optB86b-vdW gives TiW2Si2C5 [R3m] (remark: doubtful: it includes the strain energy of another functional's geometry) a ΔEf of 0.11 eV per atom.
DFT-PBEsol predicts that ordered Hf0.75Zr0.25N [Pm-3m, No. 221] has a ΔEf of -1.91 eV per atom.
DFT (LDA) predicts that ordered LaTa0.5Nb0.5O4 [P2, No. 3] (remark: doubtful: it includes the strain energy of another functional's geometry) has a ΔEf of -3.54 eV per atom.
DFT-PBE gives FeAl2B6 [R-3m, No. 166] a ΔEf of -0.07 eV per atom.